Calculated properties

SrPd2As2 (space group I4/mmm), neutral palladium vacancy (V_Pd), 25-atom simulation cell / DFT-PBE / mean outward shift of the defect site's first shell of neighbours -0.037 Å / largest shift of a host atom 0.046 Å
4H-SiC, neutral carbon vacancy (V_C) (site 2 of 2), 32-atom simulation cell / DFT-PBE / mean outward shift of the defect site's first shell of neighbours 0.003 Å / largest shift of a host atom 0.088 Å
RhF3 (space group R-3c), neutral F vacancy, 32-atom cell / DFT-PBE / mean outward shift of the defect site's first shell of neighbours -0.035 Å / largest shift of a host atom 0.083 Å
ZrVAl6 (space group P4/mmm), neutral Al-on-V antisite, 32-atom cell / DFT-PBEsol / mean outward shift of the defect site's first shell of neighbours 0.010 Å / largest shift of a host atom 0.048 Å
vacancy-ordered double perovskite Cs2SnCl6, neutral chlorine vacancy (V_Cl), 36-atom simulation cell / DFT-PBE / mean outward shift of the defect site's first shell of neighbours 0.025 Å / largest shift of a host atom 0.205 Å
Mg6AuAg (space group P4/mmm), neutral gold vacancy (V_Au), 32-atom simulation cell / DFT-PBEsol / mean outward shift of the defect site's first shell of neighbours 0.068 Å / largest shift of a host atom 0.149 Å
Sn3SiC4 (space group P-43m), neutral C vacancy, 32-atom cell / DFT (LDA) / mean outward shift of the defect site's first shell of neighbours -0.042 Å / largest shift of a host atom 0.154 Å
Ti5C2N3 (space group C2/m), neutral nitrogen vacancy (V_N) (site 2 of 2), 30-atom simulation cell / DFT-PBEsol / mean outward shift of the defect site's first shell of neighbours 0.088 Å / largest shift of a host atom 0.105 Å
Mo2SeTe3 (space group P3m1), neutral tellurium vacancy (V_Te) (site 2 of 3), 24-atom simulation cell / rVV10 / mean outward shift of the defect site's first shell of neighbours -0.049 Å / largest shift of a host atom 0.064 Å
rock-salt ScN, neutral scandium vacancy (V_Sc), 54-atom simulation cell / DFT-PBE / mean outward shift of the defect site's first shell of neighbours 0.139 Å / largest shift of a host atom 0.139 Å
Bi2Sb2S3Se3 (space group Cm), neutral selenium vacancy (V_Se) (site 2 of 3), 30-atom simulation cell / PBE+D3(BJ) / mean outward shift of the defect site's first shell of neighbours -0.177 Å / largest shift of a host atom 0.381 Å
NbVN2 (space group Pmma), neutral Nb-on-V antisite, 32-atom cell / DFT-PBE / mean outward shift of the defect site's first shell of neighbours 0.043 Å / largest shift of a host atom 0.044 Å